Calculated properties

According to DFT (PBEsol), As₂LaMg₂ (P-3m1) has a volume of 23.6 Å³ per atom.
At the DFT (PBEsol) level, Mo2WTiSi4 (Pmm2) shows a bulk modulus of 198 GPa.
At the r2SCAN meta-GGA level, ordered In₂S₀.₅Se₀.₅ (C2/m) ((001) biaxial strain, ε = +1%) shows a density of states within about 0.2 eV of the Fermi level of 0.276 states/eV per atom, an energy relative to the unstrained cell of 0.570 meV/atom and a mean in-plane stress, positive in tension of 0.341 GPa.
According to r2SCAN meta-GGA, Al₂NiPt (Cm) has an electron-phonon coupling constant λ of 0.242 and an electrons' mean free path at 300 K of 19.24 nm.
At the MACE-MPA-0 (machine-learned potential) level, MgRh₅ (P-62m) ((0001) biaxial strain, ε = +2%) shows a volume of 14.7 Å³ per atom.
At the HSE06 hybrid DFT level, AsSeY₂ (Pmmn) shows a density of states within about 0.2 eV of the Fermi level of 0.223 states/eV per atom.
According to DFT (PBEsol), CdMgSe₃Zn (P3m1) has an elastic constant C13 of 36.18 GPa, an elastic constant C33 of 90.48 GPa, an elastic constant C44 of 15.03 GPa, a Poisson's ratio (Hill average) of 0.349, a longitudinal speed of sound in a polycrystal of 4.024 km/s and a transverse speed of sound in a polycrystal of 1.939 km/s.
According to r2SCAN meta-GGA, Bi₂Mg₂O₇ (C2/m) has a lowest optical phonon at the zone centre (negative if imaginary) of -108.6 cm⁻¹.
According to DFT (PBEsol), BiInO₄ (C2/c) has a volume of 12.6 Å³ per atom.
At the rMS-RPBEl level, GaOS₂Sb (P4/nmm) (remark: doubtful: it includes the strain energy of another functional's geometry) shows an energy of formation of -0.34 eV per atom.
At the r2SCAN meta-GGA level, ordered Sc₀.₅Ga₀.₅N (R-3m) ([0001] axis strained uniaxially by -1%) shows an energy relative to the unstrained cell of 1.297 meV/atom and a uniaxial stress, positive in tension of -4.184 GPa.
According to MACE-MPA-0 (machine-learned potential), C40 vanadium disilicide (+2% equibiaxial strain in (11-20), other strain components zero) (remark: without LO-TO splitting) has a top optical phonon of 361 cm⁻¹.
According to rVV10, BrI₂In (P-1) (remark: without LO-TO splitting) has a top optical phonon of 207 cm⁻¹.
According to PET-OMat-S (machine-learned potential), Ni₃Ru (I4/mmm) has a lowest optical phonon at the zone centre (negative if imaginary) of 190.2 cm⁻¹.
At the HSE06 hybrid DFT level, ordered Zr₀.₇₅Ti₀.₂₅S₂ (R-3m) shows a calculated band gap of 0.83 eV.
At the HSE06 hybrid DFT level, B3P2Sb (P3m1) (-1.5% biaxial strain in the (0001) plane) shows a calculated smallest direct gap of 2.489 eV.